With r2SCAN+rVV10, we obtain for orthorhombic CsHf$_4$Ti$_2$Si$_{10}$Te$_2$ (space group #25) an incompressibility of 98 GPa.
With the study of a defect (r2SCAN+rVV10, against HSE06's band edges), we obtain for the H$_\text{i}$ defect in monoclinic Se$_8$S (space group #5) an energy of formation of the defect with the Fermi energy at the gap centre, in the growth limit that favours it of 1.27 eV.
Calculations on rhombohedral LaPaSe$_2$ (space group #166) with r2SCAN yield an enthalpy of formation of -1.77 eV/atom.
Calculations on orthorhombic SeO$_2$ (space group #19) with G0W0 with spin-orbit coupling yield a calculated VBM–CBM gap of 5.10 eV.